[GGA-PBEsol] CsCl₂ (I4/mmm): lowest zone-centre optic mode frequency (negative when imaginary) = 20.14 cm⁻¹, average ε∞ = 3.211, orientationally averaged refractive index in the long-wavelength limit = 1.792, Δn (ne − no) = 0.674